DFT results

r2SCAN+rVV10 predicts that the short-circuited Rh/o-Hf0.5Zr0.5O2/Rh heterostructure (polar Pca2_1 phase, all layers (111)-oriented) (6 cation planes thick, ordered alloy, fcc Rh strained to fit the film, abrupt single-domain model, polarization counted from cubic fluorite, with 1/2 O added and 1/2 H added for each outermost cation at its top interface, polarized away from the top interface, at the interface that the polarization points toward) (remark: not checked against measurements) has an interlayer spacing between the last cation layer of the film and the first electrode layer of 2.75 Å, a vertical buckling in the electrode's terminating layer at the interface of 0.17 Å, a total Bader charge in the interface-side half of the electrode slab of -1.07 e/nm², an average net charge on the film's outermost oxygen atoms from Bader analysis of -1.25 e and a largest outward offset of the film's O from its terminal cation layer of 0.78 Å.